Relaxed structures from a DFT study of the etch step (*O)SiF3 + H2O(g) → *OH + SiF3(OH)(g) (H2O breaking the last Si-O back bond; once the site has reacted with 3 HF) on bare α-quartz SiO2(0001), closed by siloxane bridges

They can include metastable forms, forms that only their symmetry keeps from distorting, and reference structures, such as a clean host or a free molecule. Many lattices were held, and may come from another functional. Learned potentials proposed many of the starting structures, and made any amorphous part.

A slab (3 F, 19 H, 78 O and 35 Si atoms), relaxed in r2SCAN+rVV10 with the first 56 atoms held:
135
Lattice="12.8783 0 0 -6.4392 11.153 0 0 0 27.5" pbc="T T F"
O 4.898 0.035 6
H 0.004 0.703 6.009
O 0.299 1.628 6
H 8.283 2.296 6.009
O 8.578 3.221 6
H 3.683 3.89 6.009
O 3.978 4.815 6
H -0.916 5.483 6.009
O -0.621 6.408 6
H 7.363 7.076 6.009
O 7.658 8.001 6
H 2.764 8.669 6.009
O 3.058 9.595 6
H -1.836 10.263 6.009
H 6.634 0.006 6.192
H 2.035 1.599 6.192
H 10.314 3.192 6.192
H 5.714 4.786 6.192
H 1.115 6.379 6.192
H -3.484 7.972 6.192
H 4.794 9.565 6.192
O 7.541 0.274 6.441
O 2.942 1.867 6.441
O -1.658 3.46 6.441
O 6.621 5.053 6.441
O 2.022 6.647 6.441
O -2.578 8.24 6.441
O 5.701 9.833 6.441
Si 4.106 0.968 7.098
Si -0.493 2.562 7.098
Si 7.786 4.155 7.098
Si 3.187 5.748 7.098
Si -1.413 7.341 7.098
Si 6.866 8.935 7.098
Si 2.267 10.528 7.098
O 9.677 0.513 7.697
O 5.077 2.107 7.697
O 0.478 3.7 7.697
O 8.757 5.293 7.697
O 4.157 6.887 7.697
O -0.442 8.48 7.697
O -5.042 10.073 7.697
O -0.869 1.538 8.291
O 7.41 3.131 8.291
O 2.81 4.724 8.291
O -1.789 6.317 8.291
O 6.49 7.911 8.291
O 1.891 9.504 8.291
O -2.709 11.097 8.291
Si 10.744 0.739 8.89
Si 6.144 2.333 8.89
Si 1.545 3.926 8.89
Si -3.054 5.519 8.89
Si 5.225 7.113 8.89
Si 0.625 8.706 8.89
Si -3.974 10.299 8.89
O 10.187 4.057 9.436
O 6.547 0.882 9.461
O 1.925 2.48 9.477
O 5.628 5.664 9.467
O 1.014 7.25 9.464
O -3.552 8.85 9.452
O 4.7 10.438 9.455
O 10.184 1.598 10.147
O 5.513 3.158 10.114
O 0.93 4.767 10.129
O -3.636 6.358 10.133
O 4.608 7.944 10.121
O -4.566 11.123 10.13
O 0.074 9.552 10.15
Si 1.848 1.462 10.726
Si 10.364 3.104 10.73
Si 5.548 4.65 10.713
Si 0.937 6.278 10.738
Si -3.636 7.857 10.713
Si 4.608 9.442 10.716
Si 0.046 11.057 10.739
H -0.4 3.88 10.873
O -1.117 3.507 11.407
O 0.517 1.529 11.634
O 6.84 4.921 11.644
O 7.717 0.323 11.706
O 3.08 1.822 11.703
O 4.253 4.768 11.683
O -0.38 6.323 11.68
O 2.189 6.593 11.699
O 7.931 7.972 11.659
O -2.384 8.195 11.685
O 3.296 9.56 11.663
O 5.86 9.757 11.685
O -1.272 11.139 11.686
O 9.315 3.314 11.941
Si 7.85 0.362 13.328
Si 0.414 1.403 13.252
Si 3.163 1.892 13.325
Si 4.212 4.596 13.309
Si 6.982 5.003 13.259
Si -0.407 6.1 13.308
Si 2.308 6.679 13.323
Si 7.881 7.765 13.277
Si -2.261 8.267 13.297
Si 3.255 9.407 13.291
Si 6 9.836 13.3
Si -1.329 11.002 13.314
H -0.777 3.882 13.415
Si 9.019 3.029 13.502
O 7.986 6.202 13.64
O -1.027 1.94 13.695
O 4.199 3.045 13.732
O 3.319 7.857 13.71
O -1.257 9.439 13.724
O -5.844 10.997 13.681
O 8.94 1.444 13.783
O 7.541 3.61 13.809
O -0.242 4.598 13.796
O 6.536 8.415 13.849
O 1.908 10.068 13.841
O 3.744 0.484 13.863
O 1.686 2.164 13.911
O 2.895 5.295 13.884
O 5.537 5.284 13.916
O -1.752 6.828 13.86
O 0.841 6.931 13.931
O -3.719 8.497 13.946
O 4.548 10.125 13.937
O 6.382 0.613 13.953
O 10.022 3.775 14.515
H 11.533 1.767 14.602
H -2.694 6.095 15.246
O -3.059 5.667 16.049
F 10.83 2.134 16.138
Si 10.37 3.707 16.112
F -1.142 4.286 16.672
H -2.72 6.164 16.805
F 9.195 3.587 17.161

A slab (3 F, 19 H, 78 O and 35 Si atoms), relaxed in r2SCAN+rVV10 with the first 56 atoms held:
135
Lattice="12.8783 0 0 -6.4392 11.153 0 0 0 27.5" pbc="T T F"
O 4.898 0.035 6
H 0.004 0.703 6.009
O 0.299 1.628 6
H 8.283 2.296 6.009
O 8.578 3.221 6
H 3.683 3.89 6.009
O 3.978 4.815 6
H -0.916 5.483 6.009
O -0.621 6.408 6
H 7.363 7.076 6.009
O 7.658 8.001 6
H 2.764 8.669 6.009
O 3.058 9.595 6
H -1.836 10.263 6.009
H 6.634 0.006 6.192
H 2.035 1.599 6.192
H 10.314 3.192 6.192
H 5.714 4.786 6.192
H 1.115 6.379 6.192
H -3.484 7.972 6.192
H 4.794 9.565 6.192
O 7.541 0.274 6.441
O 2.942 1.867 6.441
O -1.658 3.46 6.441
O 6.621 5.053 6.441
O 2.022 6.647 6.441
O -2.578 8.24 6.441
O 5.701 9.833 6.441
Si 4.106 0.968 7.098
Si -0.493 2.562 7.098
Si 7.786 4.155 7.098
Si 3.187 5.748 7.098
Si -1.413 7.341 7.098
Si 6.866 8.935 7.098
Si 2.267 10.528 7.098
O 9.677 0.513 7.697
O 5.077 2.107 7.697
O 0.478 3.7 7.697
O 8.757 5.293 7.697
O 4.157 6.887 7.697
O -0.442 8.48 7.697
O -5.042 10.073 7.697
O -0.869 1.538 8.291
O 7.41 3.131 8.291
O 2.81 4.724 8.291
O -1.789 6.317 8.291
O 6.49 7.911 8.291
O 1.891 9.504 8.291
O -2.709 11.097 8.291
Si 10.744 0.739 8.89
Si 6.144 2.333 8.89
Si 1.545 3.926 8.89
Si -3.054 5.519 8.89
Si 5.225 7.113 8.89
Si 0.625 8.706 8.89
Si -3.974 10.299 8.89
O 10.19 4.048 9.413
O 4.704 10.436 9.448
O 6.544 0.883 9.466
O 1.94 2.48 9.468
O 5.63 5.666 9.469
O 1.006 7.245 9.463
O -3.559 8.853 9.468
O 10.184 1.589 10.145
O 5.527 3.163 10.12
O 0.93 4.757 10.137
O -3.623 6.356 10.14
O 4.602 7.943 10.12
O -4.579 11.129 10.125
O 0.078 9.553 10.152
Si 1.844 1.469 10.719
Si 10.314 3.102 10.716
Si 5.548 4.656 10.718
Si 0.94 6.272 10.737
Si -3.628 7.855 10.728
Si 4.61 9.442 10.708
Si 0.049 11.058 10.744
H -0.462 3.864 10.952
O -1.212 3.535 11.468
O 0.503 1.576 11.619
O 7.722 0.323 11.71
O 3.073 1.811 11.705
O 4.247 4.768 11.682
O 6.826 4.952 11.664
O -0.37 6.309 11.689
O 2.194 6.608 11.69
O 7.936 7.949 11.677
O -2.382 8.203 11.701
O 3.302 9.573 11.66
O 5.868 9.75 11.67
O -1.266 11.142 11.696
O 9.182 3.269 11.852
Si 0.409 1.423 13.237
Si 7.859 0.379 13.331
Si 3.161 1.892 13.326
Si 4.198 4.601 13.308
Si 6.96 5.029 13.278
Si -0.405 6.133 13.319
Si 2.316 6.699 13.312
Si 7.89 7.774 13.299
Si -2.257 8.264 13.321
Si 3.268 9.424 13.287
Si 6.013 9.845 13.282
Si -1.324 11.004 13.324
Si 8.989 3.055 13.445
H -0.872 3.955 13.551
O -5.835 11.016 13.646
O -1.029 1.949 13.716
O 4.19 3.052 13.732
O 7.972 6.212 13.691
O 3.332 7.872 13.702
O -1.253 9.443 13.737
O 8.945 1.477 13.777
O 7.534 3.642 13.836
O -0.205 4.616 13.817
O 3.749 0.493 13.873
O 1.68 2.18 13.902
O 2.878 5.304 13.875
O 5.512 5.298 13.93
O -1.751 6.825 13.86
O 0.853 6.955 13.927
O 6.542 8.434 13.854
O 1.931 10.092 13.852
O 4.564 10.146 13.924
O 6.39 0.62 13.957
O -3.717 8.518 13.954
O 10.099 3.824 14.339
H 11.516 1.678 14.585
H 9.802 4.616 14.801
H 0.164 4.078 15.449
F 11.187 1.893 16.43
O 0.191 3.741 16.367
Si -1.111 3.215 17.103
F -2.301 4.248 17.133
F -0.761 2.842 18.581

A slab (3 F, 19 H, 78 O and 35 Si atoms), relaxed in r2SCAN+rVV10 with the first 56 atoms held:
135
Lattice="12.8783 0 0 -6.4392 11.153 0 0 0 27.5" pbc="T T F"
O 4.898 0.035 6
H 0.004 0.703 6.009
O 0.299 1.628 6
H 8.283 2.296 6.009
O 8.578 3.221 6
H 3.683 3.89 6.009
O 3.978 4.815 6
H -0.916 5.483 6.009
O -0.621 6.408 6
H 7.363 7.076 6.009
O 7.658 8.001 6
H 2.764 8.669 6.009
O 3.058 9.595 6
H -1.836 10.263 6.009
H 6.634 0.006 6.192
H 2.035 1.599 6.192
H 10.314 3.192 6.192
H 5.714 4.786 6.192
H 1.115 6.379 6.192
H -3.484 7.972 6.192
H 4.794 9.565 6.192
O 7.541 0.274 6.441
O 2.942 1.867 6.441
O -1.658 3.46 6.441
O 6.621 5.053 6.441
O 2.022 6.647 6.441
O -2.578 8.24 6.441
O 5.701 9.833 6.441
Si 4.106 0.968 7.098
Si -0.493 2.562 7.098
Si 7.786 4.155 7.098
Si 3.187 5.748 7.098
Si -1.413 7.341 7.098
Si 6.866 8.935 7.098
Si 2.267 10.528 7.098
O 9.677 0.513 7.697
O 5.077 2.107 7.697
O 0.478 3.7 7.697
O 8.757 5.293 7.697
O 4.157 6.887 7.697
O -0.442 8.48 7.697
O -5.042 10.073 7.697
O -0.869 1.538 8.291
O 7.41 3.131 8.291
O 2.81 4.724 8.291
O -1.789 6.317 8.291
O 6.49 7.911 8.291
O 1.891 9.504 8.291
O -2.709 11.097 8.291
Si 10.744 0.739 8.89
Si 6.144 2.333 8.89
Si 1.545 3.926 8.89
Si -3.054 5.519 8.89
Si 5.225 7.113 8.89
Si 0.625 8.706 8.89
Si -3.974 10.299 8.89
O 10.178 4.053 9.432
O 6.553 0.886 9.468
O 1.929 2.479 9.472
O 5.627 5.664 9.464
O 1.009 7.249 9.466
O -3.547 8.853 9.456
O 4.699 10.436 9.451
O 10.185 1.594 10.15
O 5.506 3.156 10.11
O 0.932 4.765 10.128
O -3.634 6.362 10.132
O 4.613 7.944 10.125
O -4.575 11.124 10.126
O 0.084 9.556 10.153
Si 1.848 1.463 10.722
Si 10.368 3.103 10.725
Si 5.54 4.648 10.707
Si 0.933 6.276 10.741
Si -3.629 7.86 10.719
Si 4.608 9.443 10.711
Si 0.051 11.059 10.743
H -0.403 3.89 10.883
O -1.123 3.509 11.407
O 0.517 1.542 11.631
O 6.835 4.91 11.639
O 7.725 0.329 11.715
O 3.086 1.814 11.695
O 4.247 4.771 11.677
O -0.377 6.311 11.687
O 2.193 6.596 11.692
O 7.929 7.982 11.656
O -2.383 8.194 11.695
O 3.293 9.564 11.659
O 5.85 9.773 11.688
O -1.263 11.137 11.694
O 9.308 3.301 11.934
Si 7.846 0.369 13.335
Si 0.406 1.446 13.251
Si 3.171 1.889 13.317
Si 4.206 4.595 13.302
Si 6.971 5.019 13.251
Si -0.412 6.094 13.322
Si 2.3 6.675 13.317
Si 7.889 7.78 13.276
Si -2.255 8.241 13.316
Si 3.249 9.397 13.28
Si 6.006 9.852 13.298
Si -1.332 10.986 13.321
Si 9.004 3.039 13.489
H -0.756 3.852 13.574
O 7.974 6.213 13.625
O -1.014 2.01 13.731
O 4.21 3.043 13.719
O 3.317 7.853 13.705
O -1.253 9.427 13.729
O -5.876 11.036 13.691
O 8.93 1.46 13.811
O 7.538 3.629 13.818
O -0.182 4.6 13.807
O 6.543 8.437 13.848
O 3.745 0.482 13.863
O 1.698 2.179 13.901
O 2.89 5.292 13.88
O 5.527 5.293 13.91
O -1.758 6.804 13.856
O 0.841 6.944 13.922
O -3.717 8.513 13.941
O 1.925 10.083 13.857
O 4.541 10.117 13.946
O 6.38 0.605 13.962
O 10.008 3.8 14.512
H 11.567 1.694 14.632
H 10.831 0.118 15.639
O 11.18 0.939 16.016
Si 9.986 4.35 16.013
F 8.922 5.473 16.24
F -1.49 4.883 16.437
H 10.478 1.319 16.557
F 9.614 3.156 16.983

A slab (3 F, 19 H, 78 O and 35 Si atoms), relaxed in r2SCAN+rVV10 with the first 56 atoms held:
135
Lattice="12.8783 0 0 -6.4392 11.153 0 0 0 27.5" pbc="T T F"
O 4.898 0.035 6
H 0.004 0.703 6.009
O 0.299 1.628 6
H 8.283 2.296 6.009
O 8.578 3.221 6
H 3.683 3.89 6.009
O 3.978 4.815 6
H -0.916 5.483 6.009
O -0.621 6.408 6
H 7.363 7.076 6.009
O 7.658 8.001 6
H 2.764 8.669 6.009
O 3.058 9.595 6
H -1.836 10.263 6.009
H 6.634 0.006 6.192
H 2.035 1.599 6.192
H 10.314 3.192 6.192
H 5.714 4.786 6.192
H 1.115 6.379 6.192
H -3.484 7.972 6.192
H 4.794 9.565 6.192
O 7.541 0.274 6.441
O 2.942 1.867 6.441
O -1.658 3.46 6.441
O 6.621 5.053 6.441
O 2.022 6.647 6.441
O -2.578 8.24 6.441
O 5.701 9.833 6.441
Si 4.106 0.968 7.098
Si -0.493 2.562 7.098
Si 7.786 4.155 7.098
Si 3.187 5.748 7.098
Si -1.413 7.341 7.098
Si 6.866 8.935 7.098
Si 2.267 10.528 7.098
O 9.677 0.513 7.697
O 5.077 2.107 7.697
O 0.478 3.7 7.697
O 8.757 5.293 7.697
O 4.157 6.887 7.697
O -0.442 8.48 7.697
O -5.042 10.073 7.697
O -0.869 1.538 8.291
O 7.41 3.131 8.291
O 2.81 4.724 8.291
O -1.789 6.317 8.291
O 6.49 7.911 8.291
O 1.891 9.504 8.291
O -2.709 11.097 8.291
Si 10.744 0.739 8.89
Si 6.144 2.333 8.89
Si 1.545 3.926 8.89
Si -3.054 5.519 8.89
Si 5.225 7.113 8.89
Si 0.625 8.706 8.89
Si -3.974 10.299 8.89
O 10.185 4.053 9.426
O 6.544 0.88 9.46
O 1.927 2.481 9.477
O 5.631 5.665 9.467
O 1.02 7.249 9.456
O -3.565 8.849 9.463
O 4.704 10.439 9.454
O 10.18 1.594 10.146
O 5.528 3.162 10.121
O 0.926 4.767 10.128
O -3.629 6.356 10.138
O 4.606 7.943 10.12
O -4.571 11.126 10.127
O 0.074 9.55 10.151
Si 1.843 1.464 10.727
Si 10.349 3.102 10.723
Si 5.552 4.656 10.716
Si 0.939 6.281 10.732
Si -3.638 7.853 10.721
Si 4.61 9.441 10.714
Si 0.046 11.057 10.739
H -0.417 3.878 10.882
O -1.14 3.513 11.413
O 0.51 1.54 11.634
O 7.718 0.323 11.704
O 3.075 1.819 11.704
O 4.257 4.767 11.684
O 6.841 4.948 11.653
O -0.38 6.345 11.669
O 2.194 6.591 11.692
O 7.93 7.938 11.677
O -2.391 8.204 11.693
O 3.298 9.566 11.659
O 5.865 9.747 11.682
O -1.272 11.139 11.686
O 9.28 3.306 11.915
Si 7.851 0.364 13.327
Si 0.412 1.409 13.255
Si 3.16 1.888 13.326
H -0.766 3.905 13.338
Si 4.203 4.59 13.31
Si 6.968 5.002 13.267
Si -0.395 6.11 13.298
Si 2.313 6.683 13.315
Si 7.878 7.768 13.295
Si -2.255 8.269 13.305
Si 3.258 9.411 13.287
Si 6.002 9.844 13.297
Si -1.329 11.005 13.315
Si 9.018 3.031 13.486
O -1.028 1.935 13.702
O 4.198 3.041 13.729
O -0.218 4.596 13.745
O 7.957 6.204 13.707
O 3.328 7.859 13.699
O -1.255 9.443 13.726
O -5.834 10.999 13.667
O 8.938 1.449 13.78
O 7.542 3.616 13.816
O 1.91 10.069 13.837
O 3.742 0.482 13.863
O 6.383 0.618 13.95
O 1.686 2.166 13.914
O 2.889 5.296 13.88
O 5.525 5.278 13.926
O -1.737 6.832 13.86
O 0.849 6.942 13.922
O 6.536 8.426 13.858
O 4.55 10.132 13.931
O -3.714 8.484 13.961
O 10.036 3.799 14.458
H 11.575 1.862 14.638
H -2.587 6.235 15.369
H 8.839 5.817 15.644
O -3.146 5.752 16.013
Si 10.373 3.844 16.064
F 10.951 2.311 16.166
F -1.173 4.547 16.545
F 9.148 3.643 17.045

A slab (3 F, 19 H, 78 O and 35 Si atoms), relaxed in r2SCAN+rVV10 with the first 56 atoms held:
135
Lattice="12.8783 0 0 -6.4392 11.153 0 0 0 27.5" pbc="T T F"
O 4.898 0.035 6
H 0.004 0.703 6.009
O 0.299 1.628 6
H 8.283 2.296 6.009
O 8.578 3.221 6
H 3.683 3.89 6.009
O 3.978 4.815 6
H -0.916 5.483 6.009
O -0.621 6.408 6
H 7.363 7.076 6.009
O 7.658 8.001 6
H 2.764 8.669 6.009
O 3.058 9.595 6
H -1.836 10.263 6.009
H 6.634 0.006 6.192
H 2.035 1.599 6.192
H 10.314 3.192 6.192
H 5.714 4.786 6.192
H 1.115 6.379 6.192
H -3.484 7.972 6.192
H 4.794 9.565 6.192
O 7.541 0.274 6.441
O 2.942 1.867 6.441
O -1.658 3.46 6.441
O 6.621 5.053 6.441
O 2.022 6.647 6.441
O -2.578 8.24 6.441
O 5.701 9.833 6.441
Si 4.106 0.968 7.098
Si -0.493 2.562 7.098
Si 7.786 4.155 7.098
Si 3.187 5.748 7.098
Si -1.413 7.341 7.098
Si 6.866 8.935 7.098
Si 2.267 10.528 7.098
O 9.677 0.513 7.697
O 5.077 2.107 7.697
O 0.478 3.7 7.697
O 8.757 5.293 7.697
O 4.157 6.887 7.697
O -0.442 8.48 7.697
O -5.042 10.073 7.697
O -0.869 1.538 8.291
O 7.41 3.131 8.291
O 2.81 4.724 8.291
O -1.789 6.317 8.291
O 6.49 7.911 8.291
O 1.891 9.504 8.291
O -2.709 11.097 8.291
Si 10.744 0.739 8.89
Si 6.144 2.333 8.89
Si 1.545 3.926 8.89
Si -3.054 5.519 8.89
Si 5.225 7.113 8.89
Si 0.625 8.706 8.89
Si -3.974 10.299 8.89
O 10.186 4.057 9.438
O 6.548 0.882 9.461
O 1.923 2.48 9.477
O 5.628 5.665 9.467
O 1.018 7.25 9.461
O -3.553 8.849 9.45
O 4.699 10.438 9.456
O 10.183 1.598 10.147
O 5.511 3.158 10.112
O 0.929 4.768 10.129
O -3.635 6.359 10.133
O 4.606 7.944 10.12
O -4.565 11.123 10.13
O 0.074 9.552 10.151
Si 1.847 1.462 10.726
Si 10.363 3.103 10.732
Si 5.547 4.65 10.712
Si 0.938 6.281 10.736
Si -3.638 7.858 10.711
Si 4.607 9.441 10.716
Si 0.047 11.058 10.739
H -0.401 3.88 10.868
O -1.115 3.506 11.405
O 0.515 1.526 11.634
O 6.841 4.917 11.643
O 7.718 0.323 11.707
O 3.078 1.825 11.703
O 4.253 4.769 11.683
O -0.382 6.334 11.673
O 2.187 6.593 11.7
O 7.928 7.971 11.658
O -2.387 8.2 11.683
O 3.295 9.559 11.663
O 5.859 9.756 11.684
O -1.272 11.14 11.685
O 9.319 3.313 11.946
Si 7.849 0.362 13.329
Si 0.411 1.397 13.252
Si 3.16 1.893 13.325
H -0.774 3.898 13.326
Si 4.212 4.595 13.309
Si 6.983 5.001 13.258
Si -0.409 6.104 13.3
Si 2.306 6.678 13.324
Si 7.879 7.763 13.275
Si -2.264 8.27 13.295
Si 3.255 9.406 13.291
Si 6.001 9.834 13.3
Si -1.331 11.005 13.313
Si 9.02 3.028 13.508
O 7.987 6.199 13.637
O -1.035 1.922 13.685
O 4.198 3.045 13.731
O 3.314 7.857 13.712
O -1.26 9.441 13.723
O -5.839 10.992 13.679
O 8.938 1.443 13.788
O 7.542 3.608 13.811
O -0.255 4.592 13.765
O 6.533 8.412 13.847
O 1.906 10.067 13.84
O 3.741 0.485 13.862
O 1.682 2.163 13.911
O 2.895 5.294 13.884
O 5.537 5.283 13.914
O -1.753 6.831 13.856
O 0.839 6.926 13.933
O -3.721 8.497 13.945
O 4.548 10.122 13.938
O 6.381 0.613 13.952
O 10.022 3.773 14.52
H 11.536 1.776 14.601
H -2.683 6.11 15.245
O -3.053 5.677 16.043
F 10.875 2.154 16.14
Si 10.402 3.723 16.109
F -1.107 4.321 16.639
H -2.73 6.174 16.804
F 9.251 3.601 17.185

A slab (3 F, 19 H, 78 O and 35 Si atoms), relaxed in r2SCAN+rVV10 with the first 56 atoms held:
135
Lattice="12.8783 0 0 -6.4392 11.153 0 0 0 27.5" pbc="T T F"
O 4.898 0.035 6
H 0.004 0.703 6.009
O 0.299 1.628 6
H 8.283 2.296 6.009
O 8.578 3.221 6
H 3.683 3.89 6.009
O 3.978 4.815 6
H -0.916 5.483 6.009
O -0.621 6.408 6
H 7.363 7.076 6.009
O 7.658 8.001 6
H 2.764 8.669 6.009
O 3.058 9.595 6
H -1.836 10.263 6.009
H 6.634 0.006 6.192
H 2.035 1.599 6.192
H 10.314 3.192 6.192
H 5.714 4.786 6.192
H 1.115 6.379 6.192
H -3.484 7.972 6.192
H 4.794 9.565 6.192
O 7.541 0.274 6.441
O 2.942 1.867 6.441
O -1.658 3.46 6.441
O 6.621 5.053 6.441
O 2.022 6.647 6.441
O -2.578 8.24 6.441
O 5.701 9.833 6.441
Si 4.106 0.968 7.098
Si -0.493 2.562 7.098
Si 7.786 4.155 7.098
Si 3.187 5.748 7.098
Si -1.413 7.341 7.098
Si 6.866 8.935 7.098
Si 2.267 10.528 7.098
O 9.677 0.513 7.697
O 5.077 2.107 7.697
O 0.478 3.7 7.697
O 8.757 5.293 7.697
O 4.157 6.887 7.697
O -0.442 8.48 7.697
O -5.042 10.073 7.697
O -0.869 1.538 8.291
O 7.41 3.131 8.291
O 2.81 4.724 8.291
O -1.789 6.317 8.291
O 6.49 7.911 8.291
O 1.891 9.504 8.291
O -2.709 11.097 8.291
Si 10.744 0.739 8.89
Si 6.144 2.333 8.89
Si 1.545 3.926 8.89
Si -3.054 5.519 8.89
Si 5.225 7.113 8.89
Si 0.625 8.706 8.89
Si -3.974 10.299 8.89
O 10.189 4.052 9.426
O -3.566 8.844 9.447
O 6.553 0.883 9.459
O 1.926 2.477 9.468
O 5.628 5.663 9.462
O 1.019 7.247 9.454
O 4.699 10.437 9.452
O 10.181 1.593 10.148
O 5.518 3.158 10.116
O 0.927 4.762 10.131
O -3.626 6.355 10.137
O 4.604 7.942 10.12
O -4.566 11.123 10.13
O 0.08 9.553 10.152
Si 1.847 1.464 10.719
Si 10.348 3.101 10.721
Si 5.547 4.653 10.711
Si 0.935 6.28 10.733
Si -3.636 7.858 10.716
Si 4.607 9.44 10.711
Si 0.05 11.06 10.738
H -0.419 3.884 10.883
O -1.138 3.505 11.415
O 0.511 1.535 11.624
O 6.834 4.934 11.646
O 7.723 0.327 11.707
O 3.074 1.829 11.699
O 4.248 4.769 11.676
O -0.382 6.332 11.665
O 2.188 6.598 11.692
O 7.924 7.948 11.658
O -2.392 8.226 11.68
O 3.296 9.563 11.66
O 5.861 9.755 11.676
O -1.268 11.15 11.682
O 9.282 3.304 11.917
Si 0.418 1.392 13.24
H -0.752 3.936 13.215
Si 7.848 0.365 13.328
Si 3.161 1.895 13.321
Si 4.202 4.601 13.301
Si 6.969 5.017 13.261
Si -0.425 6.117 13.301
Si 2.295 6.681 13.316
Si 7.887 7.762 13.28
Si -2.264 8.265 13.3
Si 3.258 9.406 13.287
Si 6.006 9.827 13.289
Si -1.332 11.001 13.31
Si 8.991 3.037 13.479
O -1.036 1.903 13.688
O 4.192 3.052 13.728
O -0.25 4.588 13.733
O 7.978 6.2 13.663
O 3.31 7.857 13.706
O -1.258 9.443 13.72
O -5.834 10.988 13.666
O 8.932 1.458 13.795
O 7.521 3.614 13.804
O -1.763 6.83 13.827
O 6.531 8.407 13.841
O 1.919 10.078 13.845
O 3.743 0.491 13.858
O 6.381 0.615 13.95
O 1.68 2.161 13.907
O 2.883 5.295 13.876
O 5.522 5.293 13.915
O 0.833 6.932 13.928
O -3.727 8.521 13.931
O 4.555 10.121 13.932
O 10.017 3.797 14.461
H 11.595 1.752 14.609
Si 10.395 3.906 16.018
F 11.268 2.633 16.348
F -1.701 5.232 16.277
F 9.068 3.871 16.854
O -1.715 4.058 18.767
H -1.455 4.975 18.9
H 10.446 3.911 19.392

A slab (3 F, 17 H, 77 O and 35 Si atoms), relaxed in r2SCAN+rVV10 with the first 56 atoms held:
132
Lattice="12.8783 0 0 -6.4392 11.153 0 0 0 27.5" pbc="T T F"
O 4.898 0.035 6
H 0.004 0.703 6.009
O 0.299 1.628 6
H 8.283 2.296 6.009
O 8.578 3.221 6
H 3.683 3.89 6.009
O 3.978 4.815 6
H -0.916 5.483 6.009
O -0.621 6.408 6
H 7.363 7.076 6.009
O 7.658 8.001 6
H 2.764 8.669 6.009
O 3.058 9.595 6
H -1.836 10.263 6.009
H 6.634 0.006 6.192
H 2.035 1.599 6.192
H 10.314 3.192 6.192
H 5.714 4.786 6.192
H 1.115 6.379 6.192
H -3.484 7.972 6.192
H 4.794 9.565 6.192
O 7.541 0.274 6.441
O 2.942 1.867 6.441
O -1.658 3.46 6.441
O 6.621 5.053 6.441
O 2.022 6.647 6.441
O -2.578 8.24 6.441
O 5.701 9.833 6.441
Si 4.106 0.968 7.098
Si -0.493 2.562 7.098
Si 7.786 4.155 7.098
Si 3.187 5.748 7.098
Si -1.413 7.341 7.098
Si 6.866 8.935 7.098
Si 2.267 10.528 7.098
O 9.677 0.513 7.697
O 5.077 2.107 7.697
O 0.478 3.7 7.697
O 8.757 5.293 7.697
O 4.157 6.887 7.697
O -0.442 8.48 7.697
O -5.042 10.073 7.697
O -0.869 1.538 8.291
O 7.41 3.131 8.291
O 2.81 4.724 8.291
O -1.789 6.317 8.291
O 6.49 7.911 8.291
O 1.891 9.504 8.291
O -2.709 11.097 8.291
Si 10.744 0.739 8.89
Si 6.144 2.333 8.89
Si 1.545 3.926 8.89
Si -3.054 5.519 8.89
Si 5.225 7.113 8.89
Si 0.625 8.706 8.89
Si -3.974 10.299 8.89
O 10.191 4.054 9.43
O 6.552 0.884 9.464
O 1.926 2.479 9.473
O 5.627 5.664 9.466
O 1.018 7.249 9.458
O -3.566 8.846 9.451
O 4.698 10.439 9.457
O 10.18 1.594 10.148
O 5.518 3.16 10.116
O 0.926 4.764 10.13
O -3.625 6.356 10.138
O 4.603 7.943 10.119
O -4.566 11.125 10.13
O 0.079 9.554 10.152
Si 1.848 1.463 10.722
Si 10.35 3.101 10.723
Si 5.545 4.653 10.714
Si 0.934 6.28 10.736
Si -3.637 7.858 10.719
Si 4.606 9.439 10.715
Si 0.049 11.06 10.742
H -0.419 3.884 10.878
O -1.133 3.501 11.414
O 0.511 1.531 11.628
O 7.723 0.326 11.711
O 3.074 1.828 11.704
O 4.248 4.767 11.681
O 6.833 4.933 11.65
O -0.384 6.33 11.668
O 2.185 6.597 11.699
O 7.924 7.947 11.663
O -2.394 8.226 11.685
O 3.296 9.559 11.665
O 5.86 9.753 11.68
O -1.268 11.149 11.688
O 9.287 3.305 11.922
Si 0.419 1.385 13.243
H -0.748 3.944 13.174
Si 7.847 0.362 13.333
Si 3.161 1.893 13.327
Si 4.201 4.599 13.307
Si 6.967 5.019 13.265
Si -0.429 6.118 13.304
Si 2.293 6.678 13.324
Si 7.886 7.762 13.286
Si -2.266 8.268 13.306
Si 3.256 9.402 13.292
Si 6.004 9.823 13.295
Si -1.332 11.002 13.316
Si 8.987 3.035 13.48
O -1.04 1.891 13.688
O 4.192 3.05 13.733
O -0.273 4.585 13.733
O 7.979 6.2 13.667
O 3.307 7.854 13.713
O -1.258 9.444 13.725
O -5.834 10.982 13.671
O 8.931 1.457 13.798
O 7.521 3.617 13.809
O -1.766 6.832 13.832
O 6.528 8.403 13.845
O 1.917 10.076 13.85
O 3.742 0.489 13.863
O 1.678 2.157 13.91
O 2.88 5.291 13.88
O 5.521 5.294 13.919
O 0.83 6.925 13.936
O -3.729 8.524 13.936
O 4.553 10.118 13.936
O 6.381 0.616 13.954
O 10.014 3.794 14.468
H 11.599 1.734 14.61
Si 10.444 3.948 15.996
F -1.683 5.282 16.288
F -1.492 2.739 16.374
F 9.192 3.876 16.936
